First-principles data

ScAl<sub>7</sub>N<sub>8</sub> (space group Cm), substitutional C impurity at the Sc site (C<sub>Sc</sub>), ordered alloy by HSE06 => r<sub>min</sub>(C–N), charge state q = +1 1.56 angstrom, displacement of C from the lattice site in charge state +1 0.06 angstrom, r<sub>min</sub>(C–N), charge state q = -1 1.57 angstrom, displacement of C from the lattice site in charge state -1 0.98 angstrom